{"compound": "interstitial H in amorphous InGaZnO4 of low density (5.24 g/cm³)", "system": "168-atom sample no. 1", "method": "r2SCAN + transition-state theory", "remark": "a learned potential made the glass; the activation energy is too high, to judge by measurements", "log10 of the defect's diffusivity in cm²/s (at 100 °C, Fermi level at the conduction band minimum, with trapping at charge -1)": -18.0, "log10 of the defect's diffusivity in cm²/s (at 200 °C, Fermi level at the conduction band minimum, with trapping at charge -1)": -14.6, "log10 of the defect's diffusivity in cm²/s (at 300 °C, Fermi level at the conduction band minimum, with trapping at charge -1)": -12.3, "log10 of the defect's diffusivity in cm²/s (at 400 °C, Fermi level at the conduction band minimum, with trapping at charge -1)": -10.7}
{"compound": "orthorhombic-phase (100) Hf0.5Zr0.5O2 on top of a-SiO2", "system": "Zr atom (bonded to 1 H at 2.05 Å and 6 O at 2.05 to 2.42 Å; bonded to the added H; 1.4 Å into the orthorhombic Hf0.5Zr0.5O2 from the interface) at an O vacancy with added H (charge +1; 0.4 Å into the orthorhombic Hf0.5Zr0.5O2 from the interface) in a stack", "method": "PBEsol ΔSCF on HSE06 geometries", "remark": "atoms' shifts narrowly missed their lab check; one small model of the interface; the alloy is an ordered stand-in; includes a wider rearrangement of the stack", "core-level Zr 3d binding-energy shift (relative to the same atom without the defect) [eV]": 0.26, "initial-state part of the Zr 3d shift (relative to the same atom without the defect) [eV]": 0.38, "final-state (screening) part of the Zr 3d shift (relative to the same atom without the defect) [eV]": -0.12}
{"compound": "parallel bilayer of GaSe-type AlSe on ZrS2 in AbC CaaC stacking", "system": "stacking order: bottom → top, anions: uppercase, in-plane lattices: strained to match", "method": "r2SCAN+rVV10", "remark": "not checked against measurements", "energy relative to AbC AbbA stacking [meV per unit cell]": 67.74, "interlayer spacing between the facing atomic planes [Å]": 3.736, "electrostatic potential step (vacuum above minus below) [mV]": 135.2}
{"compound": "an Al vacancy near the interface of SiO2 on the polar faces of Al0.25Ga0.75N", "system": "5.9 Å into the Al0.25Ga0.75N from interface 1, the metal face, (0001), of Al0.25Ga0.75N against SiO2, at a site bonded to 4 N, Fermi level at the VBM of Al0.25Ga0.75N, against fcc Al", "method": "r2SCAN", "remark": "one site in one model; a broken-symmetry spin state; not checked against measurements", "formation energy (charge +1) [eV]": 9.01, "formation energy (charge 0) [eV]": 9.11}
{"compound": "amorphous Ga-Zn oxide (Ga:Zn = 1:1)", "system": "Zn atom (bonded to 4 O; 2.59 Å from the defect) at an O vacancy holding two H (charge +2; as one H on metal and a hydroxyl; the missing O was bonded to 2 Ga and 1 Zn; nearest metals Ga at 1.8 Å, Zn at 2.2 Å, Ga at 2.9 Å, Zn at 3.1 Å and Ga at 3.2 Å)", "method": "HSE06 on r2SCAN geometries", "remark": "such values missed their lab check; a learned potential made the glass", "quadrupole coupling C_Q of ⁶⁷Zn [MHz]": -18.6}
{"compound": "vitreous GeS2", "system": "reaction S-S + CH3OH → S-OCH3 + H-S of one molecule with one S-S bond, one 2.06 Å S–S bond picked for a low transition state, attacked S bonded to 1 S and 1 Ge, leaving S bonded to 1 S and 1 Ge at 93° to the bond", "method": "PBE0-D3(BJ) on r2SCAN+rVV10 geometries", "remark": "barely checked against measurements; a learned potential made the glass; other bonds change too; probably about 0.2 eV too low, to judge by coupled cluster on molecules; the highest of 2 saddles; a higher saddle may lie on the way", "transition-state energy (relative to the free gas and the empty glass) [eV]": 2.28, "activation barrier (from the molecule's lowest state beside the bond) [eV]": 2.46}
{"compound": "H-terminated Ge(111) (one H per surface Ge atom)", "system": "etch step (*Ge)2Ge(OH)2 + HF(g) → (*Ge)GeF(OH)2 + *GeH (HF breaking the Ge-Ge back bond; once the site has reacted with 1 H2O), lateral cell size: 1.25 nm²", "method": "HSE06-D3(BJ)//r2SCAN+rVV10 with a ωB97M-V cluster correction", "remark": "r2SCAN+rVV10 missed its lab check on barriers; a higher saddle may lie on the way", "activation barrier (from the adsorbed state) [eV]": 1.99, "transition-state energy (relative to the separated reactants) [eV]": 1.43, "reverse barrier [eV]": 1.57}
{"compound": "aqueous cleavage of the Si-C bond of the corner unit SiH-CH2 of the Si4(CH2)6 cage, H-terminated at its other corners (cluster model of SiC), by OH⁻", "system": "3 additional explicit water molecules, 1 M etchant, direct pathway without adduct formation", "method": "r2SCAN-D4/SMD//B3LYP-D4", "remark": "this method missed its lab check; the change with temperature is unreliable", "log10 of the Eyring rate per bond in s⁻¹ (80 °C, 1 mol/L of etchant)": -8.3}